Simulation summary

Within r2SCAN on r2SCAN+rVV10 geometries, a surface Cu atom (bonded to 9 Cu, and to Si of the adsorbate; level with the adsorbate-free surface's top heavy atom; one of 2 alike) beside reacted SiH3(OH) (split into H3OSi (on Cu) and H (on Cu)) on bare Cu(111) slab (surface concentration Γ = 1.14 nm⁻²) (remark: other products may be lower) is found to have a Bader charge of Cu (ground state) of -0.05 e, a Bader charge of Cu (with the core hole, counting its charge) of 0.45 e and a range of the initial-state Cu 2p3/2 shifts over the like atoms (highest less lowest) of 0.06 eV.